{"compound": "ordered W0.5Mo0.5Te2", "space_group": "P-6m2", "system": "neutral point defect Te_W, 24-atom simulation cell", "method": "DFT (PBE)", "remark": "doubtful", "total spin magnetic moment of the cell [μB]": 0.222, "maximum site-projected spin moment [μB]": 0.094}
{"compound": "YSc3InN5", "space_group": "Cm", "system": "neutral Sc vacancy (site 2 of 3), 30-atom cell", "method": "DFT (PBE)", "remark": "doubtful: the moment doesn't fit the electron count, so bands are partly filled on this k-mesh", "total spin magnetic moment of the cell [μB]": 1.749, "maximum site-projected spin moment [μB]": 0.300}
{"compound": "ordered MgS0.5Se0.5", "space_group": "R3m", "system": "neutral point defect V_Mg (next to 1 S and 3 Se), 32-atom simulation cell", "method": "DFT (PBE)", "total spin magnetic moment of the cell [μB]": 1.999, "maximum site-projected spin moment [μB]": 0.363}
{"compound": "ordered WS1.5Se0.5", "space_group": "P3m1", "system": "neutral point defect W_Se, 24-atom simulation cell", "method": "rev-vdW-DF2", "total spin magnetic moment of the cell [μB]": 1.998, "maximum site-projected spin moment [μB]": 1.236}
{"compound": "ordered Cd0.5Zn0.5SnO3", "space_group": "R3", "system": "neutral point defect V_Sn (site 2 of 2), 40-atom simulation cell", "method": "DFT (PBE)", "total spin magnetic moment of the cell [μB]": 4, "maximum site-projected spin moment [μB]": 0.466}
{"compound": "Ba3HfTi2O9", "space_group": "Cmm2", "system": "point defect P_O (next to 2 Hf), on 1 of 18 sublattice sites", "method": "BLYP", "total spin magnetic moment of the cell [μB]": 1, "maximum site-projected spin moment [μB]": 0.558}
{"compound": "ordered Cd0.5Zn0.5Te", "space_group": "P3m1", "system": "point defect In_Cd (site 1 of 2), on 1 of 8 sublattice sites", "method": "DFT (PBEsol)", "remark": "doubtful", "total spin magnetic moment of the cell [μB]": 0.449, "maximum site-projected spin moment [μB]": 0.091}
{"compound": "ordered Ge0.5Si2.5N4", "space_group": "Pm", "system": "neutral point defect V_N (site 7 of 8), 28-atom simulation cell", "method": "DFT (PBE)", "remark": "doubtful", "total spin magnetic moment of the cell [μB]": 0.500, "maximum site-projected spin moment [μB]": 0.036}